DFT results

40 nm As-doped Si (5×10²⁰ cm⁻³) on B-doped Si (1×10¹⁸ cm⁻³) after annealing at 1250 °C for 0.0013 s with 5 times the interstitial concentration was studied in r2SCAN solubility by mass action in a pair-diffusion simulation, where its surface active concentration C_act equals 24.0 10¹⁹ cm⁻³.

60-nm-thick germanium film containing 4×10²⁰ gallium atoms/cm³ on a wafer with 1×10¹⁷ phosphorus atoms/cm³ after heat treatment at 850 °C for 0.03 seconds was studied in VASP (PBE), where its surface active concentration C_act equals 37.8 10¹⁹ cm⁻³.

the Ge junction formed by driving in Ga from a 100 nm, 4×10²⁰ cm⁻³ doped layer into a background of 1×10¹⁶ cm⁻³ Sb at 780 °C for 6 s was studied in VASP (PBE), where its surface active concentration C_act equals 35.9 10¹⁹ cm⁻³.

20 nm P-doped Si (7.5×10²⁰ cm⁻³) on B-doped Si (1×10¹⁸ cm⁻³) after annealing at 1250 °C for 0.0047 s with 0.68 times the interstitial concentration was studied in r2SCAN solubility by mass action in a pair-diffusion simulation, where its surface active concentration C_act equals 33.0 10¹⁹ cm⁻³.

the Ge junction formed by driving in As from a 60 nm, 1×10²⁰ cm⁻³ doped layer into a background of 1×10¹⁶ cm⁻³ Ga at 750 °C for 0.3 s was studied in VASP (LDA), where its surface active concentration C_act equals 4.57 10¹⁹ cm⁻³.

30-nm-thick germanium film containing 3×10²⁰ phosphorus atoms/cm³ on a wafer with 1×10¹⁷ aluminum atoms/cm³ after heat treatment at 800 °C for 10 seconds was studied in r2SCAN solubilities by mass action, with pair-diffusion equations, where its surface active concentration C_act equals 7.36 10¹⁹ cm⁻³.

60 nm of Ge with 4×10¹⁹ cm⁻³ As on 1×10¹⁷ cm⁻³ Al, after 0.03 s at 800 °C was studied in VASP (r2SCAN) with the Fermi model, where its surface active concentration C_act equals 2.93 10¹⁹ cm⁻³.